DFT results

- GeSi2C2Sn (space group Cm, No. 8): PET-OMat-S (machine-learned potential) bulk modulus 118 GPa
- HfTi3O8 (space group C222, No. 21): PBEsol lattice constant a 5.396 Å, lattice constant b 9.851 Å, lattice constant c 5.403 Å
- GeSi3C3Sn(11-20) slab (space group P3m1, No. 156), 8.5 Å thick layer: PBEsol+D3 work function 4.6 eV
- Mo2ReS5Se (space group Cm), sheet, 1 layer: PBE+D3(BJ) density of states within about 0.2 eV of the Fermi level 0.617 states/eV per atom